Computed values

Compound	Symmetry	System	Functional	Remark	Result
a-InGaZnO4 at a low density of 5.53 g/cm³	-	Ga atom (bonded to 4 O at 1.78 to 1.97 Å), no defects, quench #8	r2SCAN with semicore states	such values missed their lab check; a learned potential made the glass; the sign means little, as η is near 1	C_Q(⁷¹Ga) -23.2 MHz
amorphous Ga2O3	-	Ga atom (neighbours O at 1.84, 1.90 and 1.94 Å; H at 1.69 Å; nearest metal Ga at 2.82 Å; 1.66 Å from the defect) at an O vacancy holding one H (charge 0; as H on metal; the missing O was bonded to 3 Ga; nearest metals Ga at 1.7 Å, Ga at 2.0 Å, Ga at 2.2 Å, Ga at 3.0 Å and Ga at 3.4 Å)	HSE06 on r2SCAN geometries	a learned potential made the glass; this form is never the stable one in HSE06	site-projected s spin magnetisation (PAW sphere) 0.044 electrons; p component of the local spin magnetization in the PAW sphere 0.044 electrons; nd↑ − nd↓ in the atom's PAW sphere 0.014 electrons
a-SiO2 (4.1 OH/nm²)	-	reaction OH* + BuNH2 → C4H10N* + H2O (BuNH2 = butylamine), supercell area of 1.45 nm²	rev-vdW-DF2//r2SCAN+rVV10	not checked against measurements; one patch of a glass that a learned potential made; the slab has a lower form	ΔEr for non-interacting reactants going to non-interacting products 0.23 eV; reaction energy from the separated reactants to the separated products, with the surface annealed 0.10 eV
reaction Ru(cymene)(tmm)* + O* → Ru(cyclo[C(C(CH3)2)CHCHC(CH3)CHCH])(tmm)* + OH* on Ru(0001)	-	cymene: p-cymene, tmm: trimethylenemethane	r2SCAN+rVV10//rev-vdW-DF2	the same calculation in rev-vdW-DF2 missed its lab check; only an estimate, as no saddle converged	activation energy Ea (reference: reactants adsorbed separately) 1.47 eV
a-HfO2 (6.7 OH/nm²)	-	reaction O-H* + HfI4 → O-HfI3* + HI at a full inhibitor layer of acetylacetone (enol) (bound by Hacac + OH* → C5H7O2* + H2O; 3.3 per nm²), less one molecule per cell,, 1.19 nm² surface unit cell, gas-phase pressure of 10 Pa	transition-state theory on rev-vdW-DF2//r2SCAN+rVV10	not checked against measurements; an unconfirmed saddle; one patch of a glass that a learned potential made; with estimated vibrations	Arrhenius activation energy referenced to the adsorbed state at 250 °C 1.12 eV; log10 of the surface reaction rate constant relative to the adsorbed state, k in s⁻¹, T = 250 °C 2.3; log10 of the rate constant of the reverse reaction in s⁻¹ at 250 °C -1.5; log10 of the reaction probability at 250 °C -6.9
CeCo4B4-type LuRh4B4	-	r2SCAN-relaxed structure	HSE06 + Boltzmann transport with a constant relaxation time	the same calculation in r2SCAN missed its lab check on Hall coefficients for a constant mean free path	low-field Hall coefficient R0 for H ∥ a at T = 295 K -1.09 ×10⁻¹⁰ m³/C; ordinary part of the weak-field Hall coefficient at 295 K for H//c (RH < 0 if electron-like) -2.96 ×10⁻¹⁰ m³/C; direction-averaged ordinary low-field Hall coefficient RH at 295 K (negative for electrons) -1.72 ×10⁻¹⁰ m³/C
4H-SiC(0001), with one H on each top Si atom, after adsorbing 12.2 O per nm²	-	cell area 0.98 nm²	HSE06//r2SCAN+rVV10	a rebuilt layer, which a real surface needn't reach; on the hexagonally stacked one of this polytype's two terraces; r2SCAN+rVV10 missed its lab check on level shifts	shift of the vacuum level from the unmodified surface, relative to the potential deep in the slab -2.26 eV
SF4 adsorption on OH- and H-covered Si(100)-2×1, one OH and one H per dimer, all OH on the same side of the row	-	coverage 0.85 per nm², reacted: split into SF2 (unbound) and 2 × F (on Si), 2 S-F bonds opened	RPBE-D3//r2SCAN+rVV10	not checked against measurements; other products may be lower	reactive adsorption energy from the gas (negative if exothermic) -1.96 eV
adatom of aluminum on Al3Sc(111) (AuCu3 structure type) with both Al and Sc in the top layer	-	ideal bulk-truncated surface	r2SCAN	this method missed its lab check on pure metals' adatoms	Em 0.80 eV; activation energy Q for diffusion, formation plus migration, at exact stoichiometry and 300 °C 1.11 eV
conversion of the ring species cyclo[CH2CH2CH2CH2CH2CH]* to cyclo[CH2CH2CH2CH2CHCH]* with release of H* onto Rh(211)	-	-	RPBE//rev-vdW-DF2	-	transition-state energy relative to the adsorbed reactant 0.33 eV
dissociation of adsorbed AlH3Cl into adsorbed AlH3 and Cl on W(110)	-	-	RPBE//rev-vdW-DF2	-	transition-state energy relative to the adsorbed reactant 0.67 eV
α-Al2O3	R-3c	Sn on Al's site, in its lowest form at each charge	r2SCAN	not checked against measurements	lowest diagonal component of the elastic dipole tensor in its principal axes, for charge state -1 and a Fermi level at the valence band edge (positive if it swells the crystal) 12.8 eV; intermediate principal component of the defect elastic dipole in charge state -1, Fermi energy at the valence-band maximum, positive for a defect that expands the host 35.0 eV; largest elastic dipole eigenvalue at charge -1, Fermi energy at the valence-band maximum (positive if the lattice expands) 35.0 eV